Computed values

When RbMgRhH6 in F-43m is calculated with DFT (PBEsol), the calculated E_g is 2.83 eV. We ran r2SCAN meta-GGA on CuRhPt4Al6 in I4/mmm and found that its calculated E_g is 0.00 eV. When delafossite CuAlO2 in R-3m (+1.6% uniaxial strain along [11-20]) is calculated with HSE06 hybrid DFT, the calculated E_g is 3.47 eV. We ran HISS on LaAgTe in P4/nmm and found that its calculated E_g is 0.00 eV.